DFT results

GaN (P63mc) with Al on 6.25% of the Ga sites (2.7×10²¹ cm⁻³), periodic array of neutral dopants, at the undoped r2SCAN lattice, no spin-orbit coupling by TASK on r2SCAN geometries (remark: the same calculation in HSE06 missed its lab check) → calculated doping-induced band gap change between the host-like band edges 0.111 eV
ZnO in the layered hexagonal phase constrained to stay flat, with Se replacing 8.33% of the anions, Zn48O44Se4 cell at its equilibrium lattice parameters by HSE06 on r2SCAN+rVV10 geometries (remark: this method missed its lab check) → calculated bandgap (counting any defect levels) 2.32 eV